DFT results

crystal	space group	method	result
intermetallic CoNi	C2, no. 5	r2SCAN	ħω_p 6.21 eV; rms band velocity at the Fermi level 4.12 ×10⁵ m/s; bulk resistivity × electron mean free path 8.18 ×10⁻¹⁶ Ω m²; lowest Drude plasma frequency 6.13 eV; ωp,max 6.28 eV; ρ × λ (best axis) 7.09 ×10⁻¹⁶ Ω m²
C14 Laves phase Li2Ca	P63/mmc, no. 194	r2SCAN	ħω_p 4.92 eV; rms band velocity at the Fermi level 6.55 ×10⁵ m/s; bulk resistivity × electron mean free path 14.0 ×10⁻¹⁶ Ω m²; lowest Drude plasma frequency 4.26 eV; ωp,max 5.21 eV; ρ × λ (best axis) 12.6 ×10⁻¹⁶ Ω m²
Mn2Fe4GeSi	R-3m	r2SCAN	ħω_p 2.59 eV; rms band velocity at the Fermi level 2.38 ×10⁵ m/s; bulk resistivity × electron mean free path 19.2 ×10⁻¹⁶ Ω m²; lowest Drude plasma frequency 2.16 eV; ωp,max 2.78 eV; ρ × λ (best axis) 17.1 ×10⁻¹⁶ Ω m²
intermetallic La2AgAu6	P-3m1, no. 164	r2SCAN	ħω_p 4.40 eV; rms band velocity at the Fermi level 6.12 ×10⁵ m/s; bulk resistivity × electron mean free path 16.7 ×10⁻¹⁶ Ω m²; lowest Drude plasma frequency 3.84 eV; ωp,max 4.65 eV; ρ × λ (best axis) 15.4 ×10⁻¹⁶ Ω m²
intermetallic La2Ni15Al2	R-3m, no. 166	r2SCAN	ħω_p 2.63 eV; rms band velocity at the Fermi level 1.99 ×10⁵ m/s; bulk resistivity × electron mean free path 17.0 ×10⁻¹⁶ Ω m²; lowest Drude plasma frequency 2.51 eV; ωp,max 2.86 eV; ρ × λ (best axis) 13.6 ×10⁻¹⁶ Ω m²
Y3HfP4	Cmmm	r2SCAN	ħω_p 4.18 eV; rms band velocity at the Fermi level 8.47 ×10⁵ m/s; bulk resistivity × electron mean free path 24.0 ×10⁻¹⁶ Ω m²; lowest Drude plasma frequency 4.13 eV; ωp,max 4.25 eV; ρ × λ (best axis) 23.5 ×10⁻¹⁶ Ω m²
intermetallic TiV4Al	Cmmm, no. 65	r2SCAN	ħω_p 2.58 eV; rms band velocity at the Fermi level 2.26 ×10⁵ m/s; bulk resistivity × electron mean free path 18.1 ×10⁻¹⁶ Ω m²; lowest Drude plasma frequency 1.76 eV; ωp,max 3.06 eV; ρ × λ (best axis) 12.9 ×10⁻¹⁶ Ω m²
intermetallic ZrRhCu2	I-4m2, no. 119	r2SCAN	ħω_p 4.25 eV; rms band velocity at the Fermi level 4.80 ×10⁵ m/s; bulk resistivity × electron mean free path 14.0 ×10⁻¹⁶ Ω m²; lowest Drude plasma frequency 4.19 eV; ωp,max 4.28 eV; ρ × λ (best axis) 14.0 ×10⁻¹⁶ Ω m²
intermetallic Y3Ir2	R-3, no. 148	r2SCAN	ħω_p 2.04 eV; rms band velocity at the Fermi level 2.63 ×10⁵ m/s; bulk resistivity × electron mean free path 33.8 ×10⁻¹⁶ Ω m²; lowest Drude plasma frequency 1.68 eV; ωp,max 2.19 eV; ρ × λ (best axis) 29.7 ×10⁻¹⁶ Ω m²
ordered Ba0.5Sr2.5Zn2	P4/mmm, no. 123	r2SCAN	ħω_p 3.48 eV; rms band velocity at the Fermi level 4.62 ×10⁵ m/s; bulk resistivity × electron mean free path 20.6 ×10⁻¹⁶ Ω m²; lowest Drude plasma frequency 2.17 eV; ωp,max 3.97 eV; ρ × λ (best axis) 16.0 ×10⁻¹⁶ Ω m²
B2 Ca3 Ge1 Pt9	P-3m1, no. 164	r2SCAN	ħω_p 3.56 eV; rms band velocity at the Fermi level 5.69 ×10⁵ m/s; bulk resistivity × electron mean free path 23.8 ×10⁻¹⁶ Ω m²; lowest Drude plasma frequency 3.45 eV; ωp,max 3.77 eV; ρ × λ (best axis) 22.9 ×10⁻¹⁶ Ω m²
calcium lanthanum indium telluride (CaLa2In3Te6)	C2/m, no. 12	r2SCAN+rVV10	ħω_p 1.73 eV; rms band velocity at the Fermi level 3.07 ×10⁵ m/s; bulk resistivity × electron mean free path 54.2 ×10⁻¹⁶ Ω m²; lowest Drude plasma frequency 1.52 eV; ωp,max 1.85 eV; ρ × λ (best axis) 47.5 ×10⁻¹⁶ Ω m²
TiRuRhGa	F-43m	r2SCAN	ħω_p 1.11 eV; rms band velocity at the Fermi level 3.03 ×10⁵ m/s; bulk resistivity × electron mean free path 138 ×10⁻¹⁶ Ω m²
intermetallic SrNi2RuGa4	R-3m, no. 166	r2SCAN	ħω_p 3.87 eV; rms band velocity at the Fermi level 4.52 ×10⁵ m/s; bulk resistivity × electron mean free path 17.1 ×10⁻¹⁶ Ω m²; lowest Drude plasma frequency 1.61 eV; ωp,max 4.61 eV; ρ × λ (best axis) 12.3 ×10⁻¹⁶ Ω m²
lanthanum copper gallium germanide (La2Cu4GaGe3)	P-4m2, no. 115	r2SCAN	ħω_p 4.78 eV; rms band velocity at the Fermi level 6.50 ×10⁵ m/s; bulk resistivity × electron mean free path 14.6 ×10⁻¹⁶ Ω m²; lowest Drude plasma frequency 3.73 eV; ωp,max 5.23 eV; ρ × λ (best axis) 12.4 ×10⁻¹⁶ Ω m²
La6RhAu2C	P21/c	r2SCAN	ħω_p 1.82 eV; rms band velocity at the Fermi level 1.93 ×10⁵ m/s; bulk resistivity × electron mean free path 31.0 ×10⁻¹⁶ Ω m²; lowest Drude plasma frequency 1.72 eV; ωp,max 1.93 eV; ρ × λ (best axis) 28.8 ×10⁻¹⁶ Ω m²
ScRhPtAu	Pmmm	r2SCAN	ħω_p 4.23 eV; rms band velocity at the Fermi level 3.80 ×10⁵ m/s; bulk resistivity × electron mean free path 11.5 ×10⁻¹⁶ Ω m²; lowest Drude plasma frequency 3.99 eV; ωp,max 4.68 eV; ρ × λ (best axis) 9.54 ×10⁻¹⁶ Ω m²
barium gallium silicide (Ba3Ga3Si)	Imm2, no. 44	r2SCAN	ħω_p 1.60 eV; rms band velocity at the Fermi level 2.56 ×10⁵ m/s; bulk resistivity × electron mean free path 53.7 ×10⁻¹⁶ Ω m²; lowest Drude plasma frequency 0.91 eV; ωp,max 1.89 eV; ρ × λ (best axis) 37.1 ×10⁻¹⁶ Ω m²
SrCa2Ga2	P4/mbm	r2SCAN	ħω_p 3.18 eV; rms band velocity at the Fermi level 4.37 ×10⁵ m/s; bulk resistivity × electron mean free path 23.9 ×10⁻¹⁶ Ω m²; lowest Drude plasma frequency 2.36 eV; ωp,max 4.37 eV; ρ × λ (best axis) 13.0 ×10⁻¹⁶ Ω m²
intermetallic La2CoInBi	P4/mmm, no. 123	r2SCAN+rVV10	ħω_p 3.58 eV; rms band velocity at the Fermi level 5.38 ×10⁵ m/s; bulk resistivity × electron mean free path 21.9 ×10⁻¹⁶ Ω m²; lowest Drude plasma frequency 3.24 eV; ωp,max 3.74 eV; ρ × λ (best axis) 20.1 ×10⁻¹⁶ Ω m²
Ba4MnAs4	P42/nmc	r2SCAN+rVV10	ħω_p 0.94 eV; rms band velocity at the Fermi level 1.85 ×10⁵ m/s; bulk resistivity × electron mean free path 113 ×10⁻¹⁶ Ω m²; lowest Drude plasma frequency 0.68 eV; ωp,max 1.05 eV; ρ × λ (best axis) 93.4 ×10⁻¹⁶ Ω m²
nickel iridium sulfide (NiIrS4)	P21/c, no. 14	r2SCAN	ħω_p 0.44 eV; rms band velocity at the Fermi level 1.03 ×10⁵ m/s; bulk resistivity × electron mean free path 286 ×10⁻¹⁶ Ω m²; lowest Drude plasma frequency 0.36 eV; ωp,max 0.48 eV; ρ × λ (best axis) 245 ×10⁻¹⁶ Ω m²
manganese zirconium selenide (MnZr2Se4)	C2/m, no. 12	r2SCAN	ħω_p 2.39 eV; rms band velocity at the Fermi level 4.05 ×10⁵ m/s; bulk resistivity × electron mean free path 36.9 ×10⁻¹⁶ Ω m²; lowest Drude plasma frequency 1.55 eV; ωp,max 3.02 eV; ρ × λ (best axis) 22.9 ×10⁻¹⁶ Ω m²
intermetallic Li6CdIn	Amm2, no. 38	r2SCAN	ħω_p 4.69 eV; rms band velocity at the Fermi level 7.28 ×10⁵ m/s; bulk resistivity × electron mean free path 17.1 ×10⁻¹⁶ Ω m²; lowest Drude plasma frequency 3.99 eV; ωp,max 5.25 eV; ρ × λ (best axis) 13.8 ×10⁻¹⁶ Ω m²
intermetallic BaAu2Zn4	Pnma, no. 62	r2SCAN	ħω_p 3.71 eV; rms band velocity at the Fermi level 5.48 ×10⁵ m/s; bulk resistivity × electron mean free path 21.3 ×10⁻¹⁶ Ω m²; lowest Drude plasma frequency 2.70 eV; ωp,max 4.91 eV; ρ × λ (best axis) 12.5 ×10⁻¹⁶ Ω m²
intermetallic Sc4ZrPd	P4/mmm, no. 123	r2SCAN	ħω_p 3.11 eV; rms band velocity at the Fermi level 2.97 ×10⁵ m/s; bulk resistivity × electron mean free path 16.1 ×10⁻¹⁶ Ω m²; lowest Drude plasma frequency 1.66 eV; ωp,max 3.62 eV; ρ × λ (best axis) 12.3 ×10⁻¹⁶ Ω m²
intermetallic CaPtIn2	Cmcm, no. 63	r2SCAN	ħω_p 4.86 eV; rms band velocity at the Fermi level 7.18 ×10⁵ m/s; bulk resistivity × electron mean free path 15.9 ×10⁻¹⁶ Ω m²; lowest Drude plasma frequency 3.86 eV; ωp,max 5.59 eV; ρ × λ (best axis) 12.8 ×10⁻¹⁶ Ω m²
intermetallic Sc4FeIr3	I4/mmm, no. 139	r2SCAN	ħω_p 3.39 eV; rms band velocity at the Fermi level 5.50 ×10⁵ m/s; bulk resistivity × electron mean free path 26.1 ×10⁻¹⁶ Ω m²; lowest Drude plasma frequency 3.12 eV; ωp,max 3.86 eV; ρ × λ (best axis) 24.3 ×10⁻¹⁶ Ω m²
intermetallic FePd6Bi	Fm-3m, no. 225	r2SCAN	ħω_p 1.81 eV; rms band velocity at the Fermi level 3.55 ×10⁵ m/s; bulk resistivity × electron mean free path 56.2 ×10⁻¹⁶ Ω m²
intermetallic Y2Pd2Ag3	C2/m, no. 12	r2SCAN	ħω_p 4.17 eV; rms band velocity at the Fermi level 5.61 ×10⁵ m/s; bulk resistivity × electron mean free path 17.3 ×10⁻¹⁶ Ω m²; lowest Drude plasma frequency 3.30 eV; ωp,max 4.70 eV; ρ × λ (best axis) 14.2 ×10⁻¹⁶ Ω m²
LaRhCu	Imma	r2SCAN	ħω_p 3.24 eV; rms band velocity at the Fermi level 4.35 ×10⁵ m/s; bulk resistivity × electron mean free path 21.2 ×10⁻¹⁶ Ω m²; lowest Drude plasma frequency 3.08 eV; ωp,max 3.42 eV; ρ × λ (best axis) 20.1 ×10⁻¹⁶ Ω m²
intermetallic Sr4Au2Zn	R-3m, no. 166	r2SCAN	ħω_p 3.18 eV; rms band velocity at the Fermi level 3.73 ×10⁵ m/s; bulk resistivity × electron mean free path 20.1 ×10⁻¹⁶ Ω m²; lowest Drude plasma frequency 3.15 eV; ωp,max 3.25 eV; ρ × λ (best axis) 19.1 ×10⁻¹⁶ Ω m²